Computed values

- monoclinic hafnium dioxide (P21/c), C replacing O paired with S replacing O (C_O–S_O): r2SCAN meta-GGA (remark: a level of C_O–S_O may be missing) metastable transition level above valence band (+3/+2) 1.42 eV, metastable transition level above valence band (0/-1) 3.39 eV, metastable transition level above valence band (-1/-2) 2.65 eV
- ZrSiO4 (zirconium orthosilicate) (I41/amd), F replacing O paired with N replacing O (F_O–N_O): r2SCAN meta-GGA (remark: the host may rearrange around F_O–N_O(-2)) metastable transition level above valence band (-1/-2) 4.76 eV
- m-zirconium oxide, Ga replacing Zr paired with Sc replacing Zr (Ga_Zr–Sc_Zr): r2SCAN meta-GGA metastable transition level above valence band (-1/-2) 0.43 eV
- HfZrO4 (Pc), Al on Zr's site next to Sr on Hf's site, an ordered alloy: HSE06 hybrid DFT (remark: the host may rearrange around Al_Zr–Sr_Hf(-1)) metastable transition level above valence band (-1/-2) 2.11 eV, metastable transition level below conduction band (-1/-2) 3.47 eV
- theta-aluminium oxide, F replacing O paired with Ga replacing Al (F_O–Ga_Al): r2SCAN meta-GGA metastable transition level above valence band (+1/0) 4.53 eV, metastable transition level above valence band (0/-1) 4.16 eV